Simulation summary

Compound; Space group; Case; Method; Result
Ag₂CuInS₄; #121; (001) in-plane biaxial strain of +1.6%; GGA-PBEsol; "E_strain 1.597 meV atom⁻¹; half-trace of the in-plane stress tensor (compression negative) 0.724 GPa"
Mg3SiS2F6; P-3m1; -; SevenNet-l3i5+D3(BJ) (machine-learned potential); cell volume per atom 12.3 A^3/atom
CS₂; #136; -; HSE06+D3; theoretical bandgap energy 4.07 eV
Au₃F₃O₃Te; #146; -; r2SCAN-L; ΔE_f -0.66 eV atom⁻¹